| Formula | Space group | System | Method | Surface energy [J m⁻²] |
|---|---|---|---|---|
| Gd2HfN3 | P-3m1 | (10-13) surface | r2SCAN | 1.50 |